Formula, Space group, System, Method, Remark, Result
H-modified W(110) (21.2 H nm⁻² added to the bare surface), -, "recoil ejection of H from the surface, single trajectory, topmost H bonded to 2 W atoms of the slab and given 2.985 eV of kinetic energy along the outward normal, 0.85 nm² supercell, T = 0 K", r²SCAN molecular dynamics, -, greatest force pulling the H back 2.18 eV/Å; rise of the H at the greatest force 0.80 Å; angle of its flight from the normal (as the H comes clear) 19 degrees; kinetic energy of its lateral motion (as the H comes clear) 0.01 eV; kinetic energy of the slab (as the H comes clear) 0.11 eV; largest displacement in the slab (as the H comes clear) 0.36 Å
CH2CH2I* dissociation to C2H4* + I* at the (0001) surface of cobalt, -, -, harmonic transition-state theory on rev-vdW-DF2, "this method missed its lab check on barriers; no saddle, as the path falls straight to the products; a reactant or product has no intact minimum", "log10 of the backward rate constant in s⁻¹ (300 °C, per site at unit coverages) -6.5"
B1 MgO, -, "B–F complex (B_Mg–F_O), charge 0, Cs symmetry, local vibrational mode: the highest of 2", HSE06 at r²SCAN's lattice, "its lab check passed, but had no case like this", harmonic wavenumber 999 cm-1
CH3OH* → CH2OH* + H* step on the (10-15) facet of Ru precovered with 1.2 DMBD per nm², -, "1.69 nm² cell, dmbd: 2,3-dimethylbutadiene", r²SCAN+rVV10//rev-vdW-DF2, not checked against measurements, reaction energy (each species adsorbed separately) -0.62 eV
SiH2I2* → SiHI2* + H* on Si-precovered Co/Si-terminated CoSi(100) (13.7 Si/nm²), -, simulation cell of 1.17 nm² in the surface plane, RPBE//rev-vdW-DF2, -, reverse activation barrier from the separately adsorbed products 1.73 eV; energy of the transition state relative to the gas-phase reactant 0.71 eV
reaction of NH2OH with SiH2(OH)(AsH2) in water to give SiH2(OH)(ONH2) and AsH3, -, "purely implicit solvation in pure water, undissociated molecules at 1 M", LC-ωPBE-D3(BJ)/SMD//B3LYP-D4, checked against only a few measurements, Gibbs energy of reaction at 25 °C -61.8 kJ/mol
protolytic ligand substitution of IrCl3(g) with HN(CH3)2(g) that produces Ir(N(CH3)2)Cl2(g) and releases HCl(g), -, -, transition-state theory with Eckart tunneling on r²SCAN-D4//ωB97X-D3(BJ), "the same calculation in ωB97M-V missed its lab check on rates; needs a change of spin, so may be far slower; overstated, as the saddle lies below the reactants; the pair may be trapped as a complex; strong spin-orbit coupling is left out", "log10 of the rate constant in cm³ molecule⁻¹ s⁻¹ (100 °C, triplet path, high-pressure limit) -10.0; log10 of the rate constant in cm³ molecule⁻¹ s⁻¹ (200 °C, triplet path, high-pressure limit) -10.8; log10 of the rate constant in cm³ molecule⁻¹ s⁻¹ (300 °C, triplet path, high-pressure limit) -11.4; log10 of the rate constant in cm³ molecule⁻¹ s⁻¹ (400 °C, triplet path, high-pressure limit) -11.8"
monoclinic Ga2O3, -, "Br-on-O substitution (Br_O), charge +2, spin 1/2, on the O site with 3 Ga at a mean 1.91 Å, about C1 symmetry, nucleus: Ga with 4 O at 1.80 to 1.93 Å, 1.93 Å from the atom with the most spin", r²SCAN on HSE06 geometries, this charge is never the stable one; the isotropic part lacks core polarization; in a test radical the isotropic part was over 25% off the all-electron value, isotropic ⁶⁹Ga hyperfine coupling a -49.3 MHz; axial ⁶⁹Ga hyperfine coupling b (A∥ = a + 2b) -1.58 MHz
"freestanding Hf0.5Zr0.5O2 membrane with (001) faces and 6 cation layers, derived from the polar oIII polymorph (Pca2_1)", -, "polar axis c, Hf and Zr in alternate planes, 1×2 cell, with 2 × (OH⁻ added on the positive face and H⁺ added on the negative face), doped with 1 N for O and 1 F for O per 53 Å² cell, dopants in the outermost cation layer at the polarization's negative face", r²SCAN on r²SCAN+rVV10 geometries, not checked against measurements; sensitive to the arrangement of H, change on doping in the vacuum-level step (polarization's positive face minus polarization's negative face) -0.85 eV
Al(CH3)3(ads) on Mo(110) with an initial acetylacetonate coverage of 2.3 per nm², -, "1.75 nm² cell, acac: acetylacetonate", rev-vdW-DF2, this method missed its lab check on clean surfaces; the layer has a lower arrangement that the search missed, adsorption energy (negative if bound) -1.10 eV
wurtzite GaN, "P6_3mc, #186", "Zn–Zn complex (Zn_Ga–Zn_Ga), lowest-energy configuration for each charge state", HSE06, it may have changed its form; not checked against measurements, transition level above the valence band top at +2% biaxial strain in the (001) plane (0/-1) 0.253 eV
N dangling bond (backed by two Si) with Se in place of the N near the interface of SiO2 on Si3N4, -, at a depth of 4.4 Å in amorphous Si3N4 from interface 1, HSE06, one site in one model; not checked against measurements, passivation reaction energy (negative if exothermic) exchanging atoms with trigonal Se and N2 molecules (Fermi level at mid-gap of amorphous Si3N4) -0.03 eV
reconstructed F-terminated amorphous SiO2, -, "one impact of a neutral 35 eV Ar atom, incident along the normal, aimed at a point 0.1 Å from the highest atom, which is F, on a line that passes 0.10 Å from F 0.8 Å above the top and 1.02 Å from Si 0.4 Å below the top, slab at 0 K, depths below the host's highest atom, negative above it", r²SCAN molecular dynamics, "the total energy wasn't well conserved; one trajectory, not a mean; a learned potential made the glass", kinetic energy of the projectile (at 1 fs) 35.00 eV; kinetic energy of the projectile (at 6 fs) 34.85 eV; kinetic energy of the projectile (at 11 fs) 32.74 eV; kinetic energy of the projectile (at 16.6 fs) 18.70 eV; kinetic energy of the projectile (at 18 fs) 13.84 eV; kinetic energy of the projectile (at 30.6 fs) 1.39 eV
amorphous In-Ga-Zn oxide (In:Ga:Zn = 1:4:1), -, "O atom (bonded to 1 In, 2 Ga and 1 Zn; 2.54 Å from the defect) at interstitial H (charge -1; as H on metal; nearest metals Ga at 1.6 Å, Ga at 1.6 Å, Ga at 2.5 Å, Ga at 3.1 Å and Ga at 3.3 Å)", LAK on r²SCAN geometries, such values missed their lab check; a learned potential made the glass; usually not the lowest form at this charge; includes a lasting rearrangement of the glass, quadrupole coupling C_Q of ¹⁷O -2.65 MHz
one hydrogen atom introduced into the amorphous Ru80P20 structure, -, "highest transition state along the easiest infinite diffusion path in a single cell, Ru neighbor distances 1.70/1.72/1.82 Å, no ZPVE", r²SCAN, this method missed its lab check on diffusion barriers; for H in metallic glasses such barriers are mostly above the measured ones; a learned potential made the glass, "activation energy of permeation (per atom, from H2 gas) 0.61 eV; activation energy of diffusion 0.69 eV"
an O vacancy with added H near the interface of amorphous HfO2 on amorphous Al2O3, -, 5.0 Å into the amorphous Al2O3 from interface 1, HSE06, one site in one model; the passivant doesn't stay bonded at the defect; includes a wider rearrangement of the stack; an unsure charge correction; its depth differs with its charge; this method missed its lab check, transition level above valence band of amorphous HfO2 (+3/+1) 3.24 eV
tetragonal SrTiO3, "I4/mcm, #140", "Cd-on-Ti substitution (Cd_Ti), charge -1, spin 1/2, about C1 symmetry, nucleus: O with 1 Ti at 1.81 Å, 1 Cd at 2.14 Å and 4 Sr at 2.58 to 3.04 Å, 5.01 Å from the atom with the most spin", PBEsol on HSE06 geometries, this charge is never the stable one; some of the distortion may be the host's own, isotropic ¹⁷O hyperfine coupling a -5.09 MHz; axial ¹⁷O hyperfine coupling b (A∥ = a + 2b) -3.58 MHz; quadrupole coupling eQVzz/h of ¹⁷O -1.65 MHz; net spin on the atom (in its Voronoi cell) 0.021 electrons
"fluorinated monoclinic HfO2(-111), with 18.3 F per nm²", -, "C atom (bonded to N and 3 C; one of 2 alike) of intact adsorbed SiH2(NHtBu)2, coverage 0.76 per nm²", r²SCAN+rVV10, "the surface is metastable, as it has a lower form; a bond of the surface opens", bond length C-N 1.49 Å; bond length C-C 1.53 Å; height above the adsorbate-free surface's top heavy atom 2.5 Å
hexagonal La2O3, "P-3m1, #164", "Cr-on-La substitution (Cr_La), overall spin moment 1 μB when the defect charge is +2, 2 μB when it is +1", DD-r²SCAN, "the host also self-traps holes; such barriers missed their lab check, and real ones can be far lower", Marcus capture barrier (hole capture at charge +1) 0.01 eV
Si–Si bond of the Si cluster SiH2F–SiH3 oxidized by aqueous H2O2 in the presence of F⁻, -, "+3 explicit H2O, [preassociated etchant] = 1 M, stepwise oxidation", ωB97M-V/SMD//B3LYP-D4, this method missed its lab check; the change with temperature is unreliable, "Gibbs energy barrier at 80 °C (largest rise from the reactants or any minimum reached first, even off the path) 61.3 kJ/mol; log10 of the Eyring rate per bond in s⁻¹ (80 °C, 1 mol/L of preassociated etchant) 3.8"
LaF3(0001), -, "ligand transfer F* + BCl3 → Cl* + BFCl2, which hands Cl to a top La atom (originally bonded to 9 F; already with 2 Cl in place of as many F), 1.33 nm² cell", r²SCAN+rVV10, other bonds change too, zero-point correction to the adsorption energy before reaction 0.04 eV; zero-point correction to the reaction energy (from the separated reactants to the separated products) 0.03 eV
amorphous In-Ga-Zn oxide (In:Ga:Zn = 1:3:6), -, "O atom (bonded to 1 Ga and 3 Zn; 3.29 Å from the defect) at interstitial H (charge -1; as a hydroxyl; nearest metals Zn at 2.5 Å, Ga at 2.5 Å, Zn at 2.5 Å, Ga at 2.7 Å and Zn at 3.0 Å)", r²SCAN, "not checked against measurements; a learned potential made the glass; metals trap two of the electrons, and in HSE06 such forms are almost never as stable as charge +1; includes a lasting rearrangement of the glass; without the cell's charged background, about 0.2 eV higher per unit of positive charge; with the core hole its sign may differ", initial-state O 1s binding-energy shift (relative to its element's mean in the defect-free film) -0.20 eV; initial-state O 1s binding-energy shift (relative to the same atom without the defect) -0.05 eV
(110) MgF2, -, "reaction Mg(CF3COO)* + F* → Mg vacancy + MgF(CF3COO)(g) at a top Mg atom (originally bonded to 5 F), lateral cell area of 1.58 nm²", HSE06-D3(BJ)//r²SCAN+rVV10, not checked against measurements, desorption energy of the etch product 5.95 eV
4H-SiC, P63mc, "Al on Si's site next to Al on Si's site, on the hexagonal site of Si and the hexagonal site of Si, net spin 1 μB at charge -1 and 0 μB at charge -2", DD-r²SCAN, the pair isn't bound at some charges, mass-weighted displacement ΔQ between the charge states (-1/-2) 0.77 amu^½ Å; largest displacement of an atom between the charge states (-1/-2) 0.06 Å